- K4BeP2 (space group R-3m): r2SCAN+SOC intrinsic carrier concentration n_i at T = 900 K 1.1e+16 per cm³